LaPd₂Al (Pnma) was studied in r2SCAN meta-GGA, where its states at the Fermi level equals 0.47 per eV per atom.
Within r²SCAN+rVV10, C₃₀H₃₄Co₂N₄O₈ (P-1) is found to have an elastic constant (C24) of 0.7 GPa, an elastic constant (C25) of -3.5 GPa, an elastic constant (C26) of -4.7 GPa, an elastic constant (C34) of -0.4 GPa, an elastic constant (C35) of -1.0 GPa and an elastic constant (C36) of -3.3 GPa.
LiNp₂F₈ (C2/m) was studied in r2SCAN meta-GGA, where its site moments (Np) equals 3.04 μB.
Within r2SCAN meta-GGA, Sc₃RuIr₂Ge₃ (Amm2) is found to have a mean interband ε2 from 800 to 2500 nm of 16.